DFT results

A (100)-oriented surface of tetragonal WMoN (space group #119) (film thickness 8.5 Å) was studied in GGA-PBEsol, where its density of states within about 0.2 eV of the Fermi level equals 0.548 states/eV per atom.
Within DFT-LDA, a (111)-oriented surface of cubic Be₃Mn (space group #221) (film thickness 7.4 Å) is found to have a density of states within about 0.2 eV of the Fermi level of 0.560 states/eV per atom and a largest spin moment on one atom of 0.000 μB.
Within GGA-PBEsol, a slab model of the (0001) surface of aluminum (thickness ~12 Å, Fe replacing the outermost Al atoms) is found to have a density of states within about 0.2 eV of the Fermi level of 1.139 states/eV per atom, a spin polarisation near the Fermi level of -57.15 % and a largest spin moment on one atom of 2.632 μB.
Within r2SCAN+rVV10, a (101)-oriented surface of tetragonal RuNiSi₄ (space group #123) (film thickness 9.5 Å) is found to have a density of states within about 0.2 eV of the Fermi level of 0.474 states/eV per atom.